Computed values

## tetragonal sodium magnesium tin selenide Na2MgSnSe4 (I-4, #82), (100) facet, 17.2 Å film
DFT (LDA) results
ionization potential: 5.85 eV